Computed values

c-indium oxide, Cr substitutional on In, C2 In site, q = 0, 3 unpaired spins by PBEsol => distance between Cr and its 2 nearest O neighbours 2.02 angstrom, Cr–O distance (3rd to 4th nearest O atoms) 2.05 angstrom, distance from Cr to each of its 5th through 6th closest O neighbors 2.06 angstrom